DFT results

Q: What does PBEsol give for the (001) surface of NiH in Fm-3m (7.3 Å film)?
A: The geometric slab thickness excluding atomic radii is 5.857 Å and the shortest interatomic distance is 1.764 Å.

Q: What does PBEsol give for the (001) surface of NaBH4 in P42/nmc (8.7 Å film)?
A: The geometric slab thickness excluding atomic radii is 7.343 Å and the shortest interatomic distance is 1.231 Å.

Q: What does r2SCAN give for the strontium hydride bromide(100) surface in P4/nmm (8.4 Å thick film)?
A: The geometric slab thickness excluding atomic radii is 6.637 Å and the shortest interatomic distance is 2.406 Å.

Task: estimate the r2SCAN result for the Li₃Cl₂I(110) surface in I4/mmm (11.0 Å thick film).
Answer: geometric slab thickness excluding atomic radii 9.218 Å

Q: What does PBE give for the TiMoNH(11-20) surface in R3m (5.9 Å thick film)?
A: The geometric slab thickness excluding atomic radii is 4.439 Å and the shortest interatomic distance is 1.921 Å.

Task: estimate the r2SCAN result for the laurionite-type HPbOBr(100) surface (3.6 Å thick film).
Answer: geometric slab thickness excluding atomic radii 4.529 Å and shortest interatomic distance 0.970 Å

Task: estimate the PBEsol result for the monoclinic sodium hydroxide(010) surface (5.1 Å thick film).
Answer: geometric slab thickness excluding atomic radii 4.612 Å and shortest interatomic distance 0.980 Å

Q: What does PBE give for the CsCl-type cesium hydride(110) surface (13.6 Å thick film)?
A: The geometric slab thickness excluding atomic radii is 10.90 Å and the shortest interatomic distance is 3.202 Å.

Task: estimate the PBEsol result for the (100) surface plane of Ti₂Pt₂AlAs (titanium platinum aluminum arsenide) in Pmn2₁ (5.8 Å thick film) (remark: doubtful: the cells may differ in a second way, such as a distortion that only some of them made, so their differences needn't come from the stated change).
Answer: geometric slab thickness excluding atomic radii 5.049 Å

Q: What does LDA give for the aluminum niobate(100) surface in Cmmm (9.5 Å thick film)?
A: The geometric slab thickness excluding atomic radii is 8.797 Å and the shortest interatomic distance is 1.742 Å.

Q: What does PBEsol give for the (010) surface plane of TaVH (tantalum vanadium hydride) in Cm (4.8 Å thick film)?
A: The geometric slab thickness excluding atomic radii is 3.729 Å and the shortest interatomic distance is 1.751 Å.

Task: estimate the PBEsol result for the (001) surface of BaH2 in Pnma (11.6 Å film).
Answer: geometric slab thickness excluding atomic radii 9.802 Å and shortest interatomic distance 2.546 Å

Task: estimate the r2SCAN result for the rock salt sodium hydride(001) surface (7.2 Å thick film).
Answer: geometric slab thickness excluding atomic radii 4.788 Å

Task: estimate the LDA result for the (100) surface of HInO2 in Pmn21 (6.5 Å film).
Answer: geometric slab thickness excluding atomic radii 5.222 Å

Task: estimate the LDA result for the (100) surface plane of CuH₂ (copper hydride) in P4₂/mnm (8.3 Å thick film).
Answer: geometric slab thickness excluding atomic radii 8.122 Å and shortest interatomic distance 1.623 Å

Q: What does PBEsol give for the CsCl-type TiZn(110) surface (4.4 Å thick film)?
A: The geometric slab thickness excluding atomic radii is 3.001 Å.

Q: What does PBE give for the α-magnesium hydride(001) surface in P4₂/mnm (6.0 Å thick film)?
A: The geometric slab thickness excluding atomic radii is 4.768 Å and the shortest interatomic distance is 1.835 Å.

Task: estimate the PBE result for the strontium hydride(111) surface in Fm-3m (16.9 Å thick film).
Answer: geometric slab thickness excluding atomic radii 15.15 Å and shortest interatomic distance 2.502 Å

Q: What does r2SCAN give for the HCdOCl(11-20) surface in P6₃mc (9.1 Å thick film)?
A: The geometric slab thickness excluding atomic radii is 8.033 Å and the shortest interatomic distance is 0.964 Å.

Q: What does PBEsol give for the (110) surface of TiVFe2 in P4/mmm (4.1 Å film)?
A: The geometric slab thickness excluding atomic radii is 2.194 Å.

Q: What does PBEsol give for the (001) surface of ZrGaH3 in Cmcm (8.2 Å film)?
A: The geometric slab thickness excluding atomic radii is 7.506 Å and the shortest interatomic distance is 1.780 Å.

Q: What does PBEsol give for the (11-20) surface plane of CrPtTe₂ (chromium platinum telluride) in P-3m1 (8.3 Å thick film)?
A: The geometric slab thickness excluding atomic radii is 6.518 Å.

Q: What does PBE give for the (11-20) surface of TaNbCP in P-6m2 (4.0 Å film)?
A: The geometric slab thickness excluding atomic radii is 3.777 Å.

Q: What does PBE give for the Cs₂Au₂Br₃Cl₃(110) surface in Fmm2 (16.1 Å thick film)?
A: The geometric slab thickness excluding atomic radii is 15.29 Å.